First-principles data

tetragonal Au2O4Pd (space group P4/ncc, No. 130) (for T = 300 K) was studied in r2SCAN meta-GGA (remark: metallic, and in good metals electrons carry most of the heat; the lattice part leaves out scattering by electrons, so may be too high), where its grain-interior phonon thermal conductivity parallel to a at 100 nm grain size equals 6.8 W m-1 K-1, its κL along b in a single 100 nm grain equals 6.8 W m-1 K-1 and its single-grain lattice thermal conductivity κl (c axis, 100 nm grain) equals 15 W m-1 K-1.
Within r²SCAN+U, monoclinic Ge3Ni2O8 (space group C2/m, No. 12) (for T = 600 K) is found to have a grain-interior phonon thermal conductivity parallel to a at 100 nm grain size of 3.6 W m-1 K-1, a κL along b in a single 100 nm grain of 6.5 W m-1 K-1 and a single-grain lattice thermal conductivity κl (c axis, 100 nm grain) of 6.7 W m-1 K-1.
monoclinic BiMnO6W (space group Cc, No. 9) (for T = 300 K) was studied in r²SCAN+U, where its grain-interior phonon thermal conductivity parallel to a at 100 nm grain size equals 1.9 W m-1 K-1, its κL along b in a single 100 nm grain equals 1.7 W m-1 K-1 and its single-grain lattice thermal conductivity κl (c axis, 100 nm grain) equals 1.3 W m-1 K-1.
Within r²SCAN+rVV10, trigonal Bi4CaMg5 (space group P-3m1, No. 164) (for T = 300 K) is found to have a grain-interior phonon thermal conductivity parallel to a at 100 nm grain size of 1.1 W m-1 K-1, a κL along b in a single 100 nm grain of 1.1 W m-1 K-1 and a single-grain lattice thermal conductivity κl (c axis, 100 nm grain) of 0.91 W m-1 K-1.
beta-CoO4S (for T = 600 K) was studied in r²SCAN+U, where its grain-interior phonon thermal conductivity parallel to a at 100 nm grain size equals 1.8 W m-1 K-1, its κL along b in a single 100 nm grain equals 1.6 W m-1 K-1 and its single-grain lattice thermal conductivity κl (c axis, 100 nm grain) equals 1.4 W m-1 K-1.
hexagonal O6Ru2Sr (space group P63/mcm, No. 193) (for T = 600 K) was studied in r2SCAN meta-GGA, where its grain-interior phonon thermal conductivity parallel to a at 100 nm grain size equals 3.6 W m-1 K-1, its κL along b in a single 100 nm grain equals 3.6 W m-1 K-1 and its single-grain lattice thermal conductivity κl (c axis, 100 nm grain) equals 1.9 W m-1 K-1.
Within r2SCAN meta-GGA, trigonal LaO6SbSn (space group P312, No. 149) (for T = 300 K) is found to have a grain-interior phonon thermal conductivity parallel to a at 100 nm grain size of 6.3 W m-1 K-1, a κL along b in a single 100 nm grain of 6.3 W m-1 K-1 and a single-grain lattice thermal conductivity κl (c axis, 100 nm grain) of 4.5 W m-1 K-1.
triclinic Ca2Cr3O8 (space group P-1, No. 2) (for T = 600 K) was studied in r²SCAN+U, where its grain-interior phonon thermal conductivity parallel to a at 100 nm grain size equals 4.4 W m-1 K-1, its κL along b in a single 100 nm grain equals 4.2 W m-1 K-1 and its single-grain lattice thermal conductivity κl (c axis, 100 nm grain) equals 3.3 W m-1 K-1.
rhombohedral F3Rh (space group R-3c, No. 167) (for T = 300 K) was studied in r2SCAN meta-GGA, where its grain-interior phonon thermal conductivity parallel to a at 100 nm grain size equals 13 W m-1 K-1, its κL along b in a single 100 nm grain equals 13 W m-1 K-1 and its single-grain lattice thermal conductivity κl (c axis, 100 nm grain) equals 20 W m-1 K-1.
trigonal CaF6Pt (space group P-31c, No. 163) (for T = 300 K) was studied in r2SCAN meta-GGA, where its grain-interior phonon thermal conductivity parallel to a at 100 nm grain size equals 1.4 W m-1 K-1, its κL along b in a single 100 nm grain equals 1.4 W m-1 K-1 and its single-grain lattice thermal conductivity κl (c axis, 100 nm grain) equals 2.8 W m-1 K-1.
Within r²SCAN+U, rhombohedral CrO6Y3 (space group R-3, No. 148) (for T = 600 K) is found to have a grain-interior phonon thermal conductivity parallel to a at 100 nm grain size of 4.4 W m-1 K-1, a κL along b in a single 100 nm grain of 4.4 W m-1 K-1 and a single-grain lattice thermal conductivity κl (c axis, 100 nm grain) of 3.5 W m-1 K-1.
LiAl(PO4)(OH) (space group P-1) (at 300 K) was studied in r2SCAN meta-GGA, where its grain-interior phonon thermal conductivity parallel to a at 100 nm grain size equals 6.7 W m-1 K-1, its κL along b in a single 100 nm grain equals 8.2 W m-1 K-1 and its single-grain lattice thermal conductivity κl (c axis, 100 nm grain) equals 6.0 W m-1 K-1.
rhombohedral AlFe4Si2V (space group R-3m, No. 166) (for T = 300 K) was studied in r2SCAN meta-GGA, where its grain-interior phonon thermal conductivity parallel to a at 100 nm grain size equals 34 W m-1 K-1, its κL along b in a single 100 nm grain equals 34 W m-1 K-1 and its single-grain lattice thermal conductivity κl (c axis, 100 nm grain) equals 31 W m-1 K-1.
Within r2SCAN meta-GGA, Y3ONSe2 (space group C2/m) (at 600 K) is found to have a grain-interior phonon thermal conductivity parallel to a at 100 nm grain size of 1.5 W m-1 K-1, a κL along b in a single 100 nm grain of 2.7 W m-1 K-1 and a single-grain lattice thermal conductivity κl (c axis, 100 nm grain) of 1.4 W m-1 K-1.
CaCu2O4 (space group Pmna) (at 600 K) was studied in r2SCAN meta-GGA, where its grain-interior phonon thermal conductivity parallel to a at 100 nm grain size equals 5.2 W m-1 K-1, its κL along b in a single 100 nm grain equals 1.7 W m-1 K-1 and its single-grain lattice thermal conductivity κl (c axis, 100 nm grain) equals 3.9 W m-1 K-1.
kyawthuite (BiSbO4) (space group C2/c) (at 600 K) was studied in r2SCAN meta-GGA, where its grain-interior phonon thermal conductivity parallel to a at 100 nm grain size equals 3.1 W m-1 K-1, its κL along b in a single 100 nm grain equals 2.5 W m-1 K-1 and its single-grain lattice thermal conductivity κl (c axis, 100 nm grain) equals 3.5 W m-1 K-1.